Within HSE06 on r²SCAN geometries, a Ga atom (bonded to 5 O; 3.47 Å from the defect) at an O vacancy (charge +2; the missing O was bonded to 1 In, 2 Ga and 1 Zn; nearest metals Ga at 2.2 Å, Ga at 2.2 Å, In at 2.3 Å, Zn at 2.7 Å and In at 3.3 Å) in a-InGaZnO4 (remark: such values missed their lab check; a learned potential made the glass; the sign means little, as η is near 1) is found to have a quadrupole coupling C_Q of ⁷¹Ga of 9.5 MHz.
The etch step Br2(g) → Br (held as an anion, near the surface but with no covalent bond to it) + Br (on its neighbour Si and the site's own Si), with the surface's Si-Si (the named bond) parted (the first reaction of Br2 near the Si-Si back bond of (*Si)2SiBr2; once the site has reacted with 1 Br2) on Si(100)-(2×1) passivated with one Br per dimer atom (two per dimer) (1.18 nm² slab cell) was studied in HSE06-D3(BJ)//r²SCAN+rVV10 with a ωB97M-V cluster correction (remark: not checked against measurements; includes the strain of a crowded layer; one ligand starts as a bridge to another atom), where its adsorption energy before reaction (negative if bound) equals -0.23 eV and its reaction energy (from the separated reactants to the product) equals 1.03 eV.
Within optB88-vdW//r²SCAN+rVV10, the reaction N-H* + MoOF4 → N-MoF4(OH)* on amorphous Si3N4 with surface densities of 4.3 NH2 and 4.3 NH per nm² (in-plane cell area 1.16 nm²) (remark: not checked against measurements; its edge-sharing tetrahedra may be unusually reactive; one patch of a glass that a learned potential made; the slab has a lower form) is found to have a reaction energy (from the separated reactants to the adsorbed products) of -0.38 eV.
ZrCp(NMe2)3 adsorbed on dried amorphous SiO2, with strained, exposed Si and 1.4 free OH per nm² (coverage 0.69 per nm², intact) was studied in r²SCAN+rVV10 (remark: partly dissociated, with a bond stretched by over 18%; one small patch, and a learned potential made the glass; the surface is metastable, as it has a lower form; at best metastable, as a reacted form is lower in r2SCAN+rVV10), where its deformation energy of the surface equals 3.63 eV, its deformation energy of the adsorbate equals 2.54 eV, its interaction energy of the deformed adsorbate and surface equals -9.64 eV and its nonlocal dispersion term of the adsorption energy equals -0.78 eV.
P42/nmc HfO2 containing 6.25 cation% Gd, 6.25 cation% Sc and compensating vacancies on 3.12% of O sites (fully relaxed Hf28Gd2Sc2O62 supercell, one special quasi-random structure) was studied in GGA-PBEsol (remark: not checked against measurements; the tetragonal cell is distorted, and is tetragonal only on average), where its mean optical permittivity equals 5.07.
gaseous AlMe2(SiCl3) (name: dimethyl(trichlorosilyl)aluminium) was studied in ωB97M-V//ωB97X-D3(BJ), where its Cl 3p share of the orbital emptied by vertical ionization equals 35 %, its C 2p share of the orbital emptied by vertical ionization equals 16 %, its Si 3p share of the orbital emptied by vertical ionization equals 16 %, its Al 3p share of the orbital emptied by vertical ionization equals 14 %, its Si 3s share of the orbital emptied by vertical ionization equals 8 % and its share of the orbital emptied by vertical ionization that lies outside the free atoms' occupied shells equals 5 %.
Within r²SCAN, an O atom (bonded to 3 In; 2.95 Å from the defect) at an O vacancy (charge +2; the missing O was bonded to 3 In; nearest metals In at 2.3 Å, In at 2.4 Å, In at 2.5 Å, In at 2.8 Å and Ga at 3.7 Å) in a-In-Ga-O (cation ratio In:Ga = 3:1) (remark: not checked against measurements; a learned potential made the glass; without the cell's charged background, about 0.2 eV higher per unit of positive charge; with the core hole its sign may differ) is found to have an initial-state O 1s binding-energy shift (relative to its element's mean in the defect-free film) of 0.22 eV and an initial-state O 1s binding-energy shift (relative to the same atom without the defect) of 0.20 eV.
Within HSE06-D3(BJ)//r²SCAN+rVV10, the reaction C3H7O* → C3H6 + O* + H* at a full inhibitor layer of isopropanol (bound by iPrOH + OH* → C3H7O* + H2O; 5.0 per nm²) on a-HfO2 with an OH site density of 6.7 sites/nm² (in-plane cell area 1.19 nm²) (remark: r2SCAN+rVV10 missed its lab check on layers' densities and losses; a lower path may exist; one patch of a glass that a learned potential made) is found to have an activation barrier of 2.12 eV.
In experiments on SiC (F-43m), the thermal conductivity is 490 W/(m K) (β (3C), single crystal, 300 K). Within PBEsol (partly with r²SCAN force constants) + Boltzmann transport (3- and 4-phonon and isotope scattering), zinc blende SiC (remark: only informally compared with measurements) is found to have a lattice thermal conductivity at 200 K of 916 W/(m K), a lattice thermal conductivity at 300 K of 483 W/(m K), a lattice thermal conductivity at 400 K of 322 W/(m K) and a lattice thermal conductivity at 600 K of 192 W/(m K).
Within r²SCAN ΔSCF on r²SCAN+rVV10 geometries, a C atom (in C8H20N2Si; bonded to 3 H and C; C-C 1.53 Å; one of 3 alike) of reacted SiH2(NHtBu)2 (split into C8H21N2Si (on Ru) and H (on Ru)) on bare Ru(0001) (coverage 0.63 per nm²) (remark: not checked against measurements; other products may be lower; a charge-transfer final state, so the main line may lie higher) is found to have a core-level C 1s binding-energy shift (relative to C bonded to 3 H and C in gaseous SiH2(NHtBu)2, after adding the adsorbate-free surface's work function) of -0.36 eV and a final-state (screening) part of the C 1s shift (relative to C bonded to 3 H and C in gaseous SiH2(NHtBu)2, after adding the adsorbate-free surface's work function) of -1.52 eV.
Within PBE0-D3(BJ), gaseous Se(nPr)Cl is found to have a Se-C distance (centre to ligand) of 1.946 Å, a Se-Cl distance (centre to ligand) of 2.165 Å, an intrinsic atomic orbital charge on the central Se of 0.25 e and a Bader charge on the central Se of 0.38 e.
Within r²SCAN + T-matrix and Boltzmann transport, a tantalum-on-aluminum substitution in wurtzite AlN (P63mc) (charge state +2, free-carrier scattering neglected, directionally averaged) (remark: this method missed its lab check on dopants that give free carriers; the defect's scattering is probably a little low) is found to have a threshold defect concentration (lowering the lattice thermal conductivity at 300 K by 10%) of 1.5e+18 cm⁻³ and a threshold defect concentration (lowering the lattice thermal conductivity at 300 K by 50%) of 3.1e+19 cm⁻³.
BH3(ads) → BH2(ads) + H(ads) on the Mo(111) surface was studied in harmonic transition-state theory on RPBE//rev-vdW-DF2, where its log10 of the forward rate constant in s⁻¹ (200 °C) equals 10.8, its log10 of the forward rate constant in s⁻¹ (300 °C) equals 11.2, its log10 of the forward rate constant in s⁻¹ (400 °C) equals 11.5, its log10 of the backward rate constant in s⁻¹ (300 °C, per site at unit coverages) equals 8.0 and its log10 of the reaction probability per collision from the gas (300 °C) equals 0.0.
Within rev-vdW-DF2, S_W defect in a free-standing 2H-WS2 monolayer is found to have a most stable charge with Fermi level in mid gap of 0.00 e.
Within ωB97X-D3(BJ), the product complex of the gas-phase silylation Ti(N(CH3)2)2Cl2 + SiH4 → Ti(N(CH3)2)(SiH3)Cl2 + HN(CH3)2 (total electron spin 0) is found to have a H-N distance (bond that the reaction forms) of 1.02 Å and a H-N Mayer bond order (bond that the reaction forms) of 0.94.
Within vdW-DF2, AlCl3/F-terminated TiN(111), the F filling every site of the would-be next N layer (not dissociated, surface concentration 1.08E14 cm-2) (remark: not checked against measurements; an idealized termination; counts from the monomer, though the vapour can be largely dimers; at best metastable, as a reacted form is lower in r2SCAN+rVV10) is found to have an adsorption energy (negative if bound) of -0.62 eV.
Within transition-state theory on optB88-vdW//r²SCAN+rVV10, tetrakis(dimethylamido)hafnium adsorbed on a full inhibitor layer of 3-hexyne (bound by hexyne → C6H9* + ½ H2; 3.4 per nm²) on clean (0001) surface of cobalt (in-plane cell area 1.47 nm², pressure of the gas 10 Pa) (remark: not checked against measurements; with estimated vibrations) is found to have a log10 of the equilibrium fractional coverage by the intact molecule, ignoring reactions (250 °C) of -6.8.
Within r²SCAN + Landauer transport, the Zn impurity in the coherent twin boundary (Σ3 [1-10](111) symmetric tilt) of FCC Cu (substitutional (Cu replaced), solute loading 1.51 atoms per nm²) (remark: this method missed its lab check on pure metals' clean boundaries; the solute hardly binds there; the solute's site lies off the boundary plane; may not be converged) is found to have a specific resistance added to the clean boundary's of -0.0057 fΩ m², a specific resistance of 0.0194 fΩ m², a mean electron reflection probability of 2.12 % and a Landauer conductance per area of 1.092 ×10¹⁵ S/m².
Within ωB97M-V//ωB97X-D3(BJ), gaseous C3F5 (SMILES F[C]1C(F)(F)C1(F)F) (remark: not checked against measurements) is found to have an adiabatic ionization energy (the cation is rearranged) of 6.52 eV.
Within LDA + Landauer transport, cobalt impurity at the Σ5 (210)[001] symmetric tilt boundary in fcc iridium (substitutional (Ir replaced), solute loading 1.21 atoms per nm²) (remark: the same calculation in r2SCAN missed its lab check on pure metals' clean boundaries; what a magnetic solute adds depends strongly on the functional; may not be converged) is found to have a specific resistance of one spin channel alone (spin up) of 0.979 fΩ m² and a specific resistance of one spin channel alone (spin down) of 0.923 fΩ m².